Computed values

Formula	Space group	Case	Functional	Result
IrTbSi	No. 62	-	r2SCAN meta-GGA	compression modulus 151 GPa
Ba3CaNb2O9	P-3m1	(01-11) surface	r2SCAN meta-GGA	E<sub>surf</sub> 1.04 J m⁻²
perovskite gadolinium orthogallate	-	-	HSE06 hybrid DFT	computed smallest direct band-gap energy E<sub>g</sub>,dir 5.73 eV
Ti<sub>8</sub>Si	No. 12	(4 0 -3) surface, slab: large	RPBE	H adsorption energy (RPBE) -0.951 eV